Simulation summary

| compound | symmetry | system | method | core-level ΔE_b [eV] | screening contribution to ΔE_B [eV] |
|---|---|---|---|---|---|
| RhTi | P4/mmm | Ti 2p, reference: titanium, in space group 194 | r²SCAN | 0.34 | -0.28 |